When a C atom (bonded to 3 H and C; one of 2 alike) of intact adsorbed acetylacetone (enol) on bare (100)-oriented silicon surface with asymmetric dimers in a primitive (2×2) pattern (adsorption density 0.85 nm⁻²) is calculated with r²SCAN ΔSCF on r²SCAN+rVV10 geometries (remark: not checked against measurements; at best metastable, as a reacted form is lower), the core-level shift of C 1s with respect to the C bonded to 3 H and C in gaseous acetylacetone, averaged over 2 such atoms is -1.33 eV, the initial-state part of the C 1s shift (relative to C bonded to 3 H and C in gaseous Hacac, a mean over 2 such atoms) is 0.32 eV and the final-state (screening) part of the C 1s shift (relative to C bonded to 3 H and C in gaseous Hacac, a mean over 2 such atoms) is -1.65 eV.
When the reaction H(surface) + 1/2 Cl2(g) → Cl(surface) + 1/2 H2(g) on diamond(100)-(2×1), with one H on each dimer atom, after replacing 1.0 H per nm² by Cl (1.01 nm^2 surface supercell) is calculated with HSE06//r²SCAN+rVV10 (remark: r2SCAN+rVV10 missed its lab check on metals), the coverage-averaged reaction energy, 0 → this coverage is -0.13 eV.
When an O atom (bonded to 1 In, 1 Ga and 1 Zn at 1.85 to 2.24 Å) in amorphous 1:3:6 indium-gallium-zinc oxide (non-defective cell, melt-quench realization 6) is calculated with HSE06 on r²SCAN geometries (remark: such values missed their lab check; a learned potential made the glass), the NQCC C_Q for ¹⁷O is 5.72 MHz.
When the reaction Sn(CH3COO)* + F* + CH3COOH(g) → Sn(CH3COO)2* + HF(g) at a top Sn atom (originally bonded to 6 F) on SnF4 (001) surface (1.65 nm^2 surface supercell) is calculated with r²SCAN+rVV10 (remark: not checked against measurements), the energy of reaction for ligand uptake is 0.04 eV.
When an O atom (bonded to 2 Ga and 1 Zn; 2.92 Å from the defect) at an O vacancy (charge 0; the missing O was bonded to 1 In and 3 Ga; nearest metals Ga at 1.4 Å, In at 2.0 Å, Ga at 2.3 Å, Ga at 2.6 Å and Ga at 3.5 Å) in amorphous In-Ga-Zn oxide (In:Ga:Zn = 1:2:1) is calculated with HSE06 on r²SCAN geometries (remark: such values missed their lab check; a learned potential made the glass), the NQCC C_Q for ¹⁷O is 5.85 MHz.
We ran HSE06 on the Nb_Zr-Hf_Zr complex in monoclinic zirconium oxide (P21/c, no. 14) (charge -1, spin 1, about C1 symmetry, nucleus: O with 3 Zr at 2.14 to 2.22 Å and 1 Nb at 2.27 Å, 2.27 Å from the atom with the most spin) and found that its integrated p spin density inside the atomic PAW sphere is 0.005 electrons.
When a neutral Ca atom on In's site in InN(0001)-(2×2)-In_ad, clean surface (periodic surface cell, 1.30 nm²) is calculated with r²SCAN+rVV10 (remark: includes a rearrangement of the surface; the polar slab has an unscreened field; the reference's carrier lies at the surface, so it depends on that one's depth), the Bader charge of the Ca atom (in an adatom's place) is 1.23 e, the Bader charge of the Ca atom (in the top atomic layer (a site that bears an adatom)) is 1.49 e, the Bader charge of the Ca atom (in the top atomic layer (a threefold site)) is 1.50 e and the Bader charge of Ca in the third atomic layer is 1.47 e.
When the saddle point for O migration into the Ti(0001) surface (O areal density 1.9 nm⁻², path endpoints: lowest-energy sites on the surface and up to 2.15 Å below it) is calculated with rev-vdW-DF2 (remark: magnetic, but relaxed without spin), the smaller of the two oxygen normal-mode frequencies transverse to the reaction path with the host immobilized is 298 cm^-1 and the vibrational wavenumber of O in the frozen host (upper of two modes normal to the path) is 558 cm^-1.
When an O atom (bonded to 1 In and 3 Zn at 1.93 to 2.29 Å) in amorphous In-Zn-O with In:Zn = 1:1 (non-defective cell, melt-quench realization 5) is calculated with r2SCAN (remark: such values missed their lab check; a learned potential made the glass), the NQCC C_Q for ¹⁷O is -2.66 MHz and the quadrupolar asymmetry parameter ηQ is 0.26.
When F_i in ordered AlSb0.125As0.875 (F-43m, no. 216) (ordered structure, atoms exchanged with the bulk elements) is calculated with r²SCAN with HSE06 band edges (remark: a lower state may be missing; not checked against measurements), the E_form (EF at midgap) is -3.28 eV and the equilibrium charge state for a mid-gap Fermi level is -1 e.
We ran r²SCAN with half a core hole on a hydroxyl's O at interstitial H (charge +1) in amorphous 2:2:1 indium-gallium-zinc oxide (remark: such values missed their lab check; a learned potential made the glass; some sites include a lasting rearrangement of the glass) and found that its O K-edge XAS onset shift vs. the same atom without the defect (mean of the 3 sites with 2 In and 1 Ga nearest neighbors) is 2.04 eV, its O K-edge XAS onset shift vs. the same atom without the defect (mean of the 4 sites with 2 In and 1 Zn nearest neighbors) is 2.23 eV, its per-atom defect-induced shift of the O K-edge onset, averaged over the 4 O sites coordinated by 3 In is 1.87 eV, its O K-edge XAS onset shift vs. the same atom without the defect (mean of the 5 sites with 1 In and 1 Ga nearest neighbors) is 1.36 eV, its edge-onset shift of the O K-edge X-ray absorption, same atom with versus without the defect, mean over 4 sites bonded to 1 In, 1 Ga and 1 Zn is 2.22 eV and its O K-edge XAS onset shift vs. the same atom without the defect (mean of the 3 sites with 1 In and 1 Zn nearest neighbors) is 1.84 eV.
We ran HSE06-D3(BJ)//r²SCAN+rVV10 on the reaction C2H5* + H* → C2H6(g) (recombinative desorption) at two top atoms that face each other across a trough (In-C2H5 and N-H) on otherwise adsorbate-free InN(10-10) surface (periodic surface cell, 1.61 nm²) (remark: r2SCAN+rVV10 missed its lab check on barriers) and found that its barrier height with respect to the start of the path is 1.69 eV and its ΔE‡_rev (adsorbed products) is 0.77 eV.
When the reaction AlH(CH3)2* → AlH(CH3)* + CH3* on Al-terminated γ-TiAl(110) precovered with 8.8 Cl per nm² (cell cross-section 1.37 nm^2) is calculated with r²SCAN+rVV10//rev-vdW-DF2 (remark: the same calculation in rev-vdW-DF2 missed its lab check on clean surfaces' barriers; the layer has a lower arrangement that the search missed; the surface itself rearranges; counts from the reactant's rearranged layer; the top may be too high, as its layer is in a higher form than the reactant's; the search may have missed a lower arrangement of the layer; may include a further rebuilding of the surface; the layer is metastable; the slab's lower magnetic state isn't used), the transition-state energy relative to the gas-phase reactant is -1.24 eV.
When Pd in place of one Ni atom 4.4 Å below the Ni-terminated δ-Ni2Si(100) surface (axes b < a < c) is calculated with rev-vdW-DF2 (remark: this method missed its lab check on pure metals; the clean slab may be magnetic), the E_f(Pd_Ni) vs. solid Pd and FM bulk Ni is 0.05 eV.
We ran RPBE on F interstitial at the coincidence-site-lattice interface between IrAl(110) and Ta-terminated TaN(0001) with the WC structure (one solute atom per 1.14 nm², with TaN strained -0.4% and -4.2% to fit a 9:16 surface-cell match at 5.9° rotation) (remark: the same calculation in r2SCAN missed its lab check; an idealized interface, with no sites tried inside the TaN; the conductor would break within itself first) and found that its change in ideal work of separation per segregant atom, Rice-Wang thermodynamic model, segregant on the IrAl fracture surface (negative if embrittling) is -2.84 eV.
We ran PBEsol on the band of the C-H stretch of CH bonded to two C and Hf (mixed with the O-H stretch of hydrogen-bonded OH bonded to Si; 11 modes per cell) at the reacting site after the step O-Hf(C5H5)2Cl* + H2O → O-Hf(C5H5)2(OH)* + HCl (earlier: HfCp2Cl2 binds at O-H and loses Cl as HCl) on α-cristobalite SiO2(101) surface with 4.9 single silanol groups per nm² (supercell cross-section 1.6 nm²) (remark: another conformer than in r2SCAN+rVV10; the product may have lower forms) and found that its average bond length for the stretching mode is 1.091 Å.